DFT results

When Zr₃Fe₂Au in P4/mmm, No. 123 is calculated with PET-OMat-S (machine-learned potential), the VRH shear modulus G is 37.43 GPa, the Young's modulus (Voigt–Reuss–Hill average) is 102.6 GPa, the c11 is 186.0 GPa, the c12 is 79.36 GPa, the c13 is 116.5 GPa and the c33 is 201.2 GPa.
We ran PET-OMAD-S (machine-learned potential) on Y2SnTe4 in P1 (P1 order) and found that its VRH shear modulus G is 16.34 GPa, its Young's modulus (Voigt–Reuss–Hill average) is 41.79 GPa, its highest Gamma-point phonon wavenumber of the calculated cell is 185.3 cm^-1, its relative energy vs. C2/m ordering is -3.677 meV atom⁻¹, its Poisson's ratio (Voigt–Reuss–Hill average) is 0.279 and its isotropic aggregate V_P is 3.062 km/s.
When Ag₄In₃Sn₂Sb in P3m1, No. 156 is calculated with SevenNet-l3i5 (machine-learned potential), the VRH shear modulus G is 8.04 GPa, the Young's modulus (Voigt–Reuss–Hill average) is 23.01 GPa, the c11 is 59.39 GPa, the c12 is 52.24 GPa, the c13 is 49.01 GPa and the c33 is 84.58 GPa.
We ran r²SCAN on MnAl2 in P4/mmm (remark: doubtful) and found that its VRH shear modulus G is 71.38 GPa, its Young's modulus (Voigt–Reuss–Hill average) is 169.4 GPa, its c11 is 220.7 GPa, its c12 is -11.40 GPa, its c13 is 28.55 GPa and its c33 is 298.3 GPa.
We ran MACE-MPA-0 (machine-learned potential) on Sc₄Li₃Zn in P4/mmm, No. 123 (with the lattice vectors of Sc₄Pd₃Zn) and found that its VRH shear modulus G is 20.10 GPa, its Young's modulus (Voigt–Reuss–Hill average) is 54.23 GPa, its c11 is 69.61 GPa, its c12 is 55.70 GPa, its c13 is 52.40 GPa and its c33 is 79.52 GPa.
When VGa₄ in Im3̄m, No. 229 is calculated with MACE-MPA-0 (machine-learned potential), the VRH shear modulus G is 43.19 GPa, the Young's modulus (Voigt–Reuss–Hill average) is 108.0 GPa, the c11 is 104.0 GPa, the c12 is 55.97 GPa, the c44 is 63.91 GPa and the highest Gamma-point phonon wavenumber of the calculated cell is 275.1 cm^-1.
When Ba₂NbSnO₆ in P4/mmm, No. 123 is calculated with SevenNet-l3i5 (machine-learned potential), the VRH shear modulus G is 72.71 GPa, the Young's modulus (Voigt–Reuss–Hill average) is 179.7 GPa, the c11 is 210.5 GPa, the c12 is 70.57 GPa, the c13 is 53.71 GPa and the c33 is 242.1 GPa.
We ran PET-MAD-S 1.6 (machine-learned potential) on Hf₅Al in P6̄2m, No. 189 and found that its VRH shear modulus G is 58.71 GPa, its Young's modulus (Voigt–Reuss–Hill average) is 145.1 GPa, its c11 is 161.6 GPa, its c12 is 54.04 GPa, its c13 is 49.30 GPa and its c33 is 198.3 GPa.
We ran MACE-MPA-0 (machine-learned potential) on Cu3SbS4 in P-43m and found that its VRH shear modulus G is 18.44 GPa, its Young's modulus (Voigt–Reuss–Hill average) is 50.46 GPa, its c11 is 79.31 GPa, its c12 is 56.14 GPa, its c44 is 25.18 GPa and its Poisson's ratio (Voigt–Reuss–Hill average) is 0.368.
When Ta7Ni6 in R-3m is calculated with EAM (force field), the VRH shear modulus G is 40.76 GPa, the Young's modulus (Voigt–Reuss–Hill average) is 112.1 GPa, the c11 is 233.2 GPa, the c12 is 123.3 GPa, the c13 is 96.77 GPa and the c33 is 245.3 GPa.
We ran PET-OMat-S (machine-learned potential) on Zr₃B₄ in Immm, No. 71 and found that its VRH shear modulus G is 160.9 GPa, its Young's modulus (Voigt–Reuss–Hill average) is 373.7 GPa, its Poisson's ratio (Voigt–Reuss–Hill average) is 0.162, its isotropic aggregate V_P is 8.027 km/s, its v_t (polycrystal) is 5.100 km/s and its Debye temperature (elastic) is 726.2 K.
We ran PET-MAD-S 1.6 (machine-learned potential) on BaCaSb in P4/nmm and found that its VRH shear modulus G is 18.86 GPa, its Young's modulus (Voigt–Reuss–Hill average) is 47.00 GPa, its c11 is 51.48 GPa, its c12 is 17.48 GPa, its c13 is 19.77 GPa and its c33 is 61.70 GPa.
When Li7VO6 in R3 is calculated with PET-OMat-S+D3(BJ) (machine-learned potential), the VRH shear modulus G is 60.39 GPa, the Young's modulus (Voigt–Reuss–Hill average) is 152.3 GPa, the c11 is 178.8 GPa, the c12 is 74.34 GPa, the c13 is 67.47 GPa and the c33 is 178.7 GPa.
When Ga₄PAs₃ in Amm2, No. 38 is calculated with PET-OMAD-S+D3(BJ) (machine-learned potential), the VRH shear modulus G is 39.47 GPa, the Young's modulus (Voigt–Reuss–Hill average) is 100.5 GPa, the Poisson's ratio (Voigt–Reuss–Hill average) is 0.273, the empirically estimated Vickers hardness is 5.960 GPa, the isotropic aggregate V_P is 4.934 km/s and the v_t (polycrystal) is 2.756 km/s.
We ran GGA-PBEsol on rock-salt KH and found that its VRH shear modulus G is 11.17 GPa, its Young's modulus (Voigt–Reuss–Hill average) is 26.79 GPa, its c11 is 32.20 GPa, its c12 is 6.18 GPa and its c44 is 10.08 GPa.
We ran PET-MAD-S 1.6 (machine-learned potential) on Zr3VC2P2 in P-3m1 and found that its VRH shear modulus G is 118.4 GPa, its Young's modulus (Voigt–Reuss–Hill average) is 288.7 GPa, its c11 is 287.3 GPa, its c12 is 94.12 GPa, its c13 is 109.4 GPa and its c33 is 348.6 GPa.